Simulation summary

Sn solute in (001)-oriented Si (+0.9% strain) in contact with Cl at Δμ = −0.03 eV / LDA / specific surface energy: 0.340 J m⁻² / separation from the nearest phase boundary: 1 eV / segregation energy E$_{seg}$: -0.100 eV